Computed values

optB86b-vdW run on ZnO(100) surface (space group Pbca), 8.2 Å thick film finished: EA = 4.43 eV; vs measured: ZnO (P63mc): electron affinity 4.35 eV (approximate)
r²SCAN run on YNiGa (space group Pnma), (010) surface, 6.4 Å film finished: mean nearest-neighbour (NN) spacing = 2.560 Å, extent of the slab's atomic coordinates along the surface normal = 4.336 Å, minimum nearest-neighbour distance = 2.417 Å